Q: What does r2SCAN give for F_i in a-InGaZnO4 (quench rate 270 K/ps) (q = -1, Ga–F–In bridging fluoride, 2.02 Å to Ga and 2.32 Å to In) (remark: a learned potential made the glass)?
A: The ω_max of the defect (harmonic, host fixed) is 322 cm^-1 and the q_Bader of that F is -0.82 e.